Computed values

a (100)-oriented Zr₂PdSi₂ surface (#71) (thickness t = 5.7 Å) was studied in DFT-LDA, where its work function equals 3.88 eV.
The (100) surface of Ag8Sb (I4/mmm) (8.7 Å film) was studied in r2SCAN meta-GGA (remark: doubtful), where its work function equals 4.24 eV.
Within r²SCAN+D3(BJ), a sheet of HfZr2TiTe8 (P2/m) (2 layers) is found to have a work function of 4.96 eV.
a (010)-oriented AgCu₅ surface (#65) (thickness t = 5.5 Å) was studied in BEEF-vdW (remark: doubtful), where its work function equals 4.74 eV.
a (001)-oriented Sr₃AgIn surface (#63) (thickness t = 8.5 Å) was studied in r²SCAN+D3(BJ)-ATM, where its work function equals 2.93 eV.
A Ga_{Si} center in a sheet of silicon disulfide (SiS₂) (4.17% Ga substitution) was studied in DFT (PBEsol), where its work function equals 6.30 eV.
a (11-20)-oriented YCuP surface (#187) (thickness t = 9.7 Å) was studied in r2SCAN meta-GGA, where its work function equals 3.67 eV.
Within r2SCAN meta-GGA, a (100)-oriented MgAg₂Cu surface (#119) (thickness t = 7.9 Å) is found to have a work function of 3.94 eV.